First-principles data

1. Cu<sub>2</sub>YMg(110) slab [Fm-3m], 7.0 Å film: r²SCAN (remark: doubtful) electronic density of states near the Fermi level (within about 0.2 eV) 0.586 states/eV per atom